Computed values

An O atom (neighbours Ga at 1.90 Å (which has 4 O), Zn at 1.95 Å (5 O), In at 2.07 Å (4 O); 2.65 Å from the defect) at an O vacancy holding one H (charge +1; as H on metal; the missing O was bonded to 4 In; nearest metals In at 2.2 Å, In at 2.3 Å, In at 2.5 Å, In at 2.5 Å and Ga at 3.5 Å) in low-density amorphous InGaZnO4 (5.53 g/cm³) was studied in r2SCAN meta-GGA (remark: such values missed their lab check; a learned potential made the glass), where its ¹⁷O quadrupole coupling constant (C_Q) equals 4.36 MHz and its EFG asymmetry parameter η equals 0.45.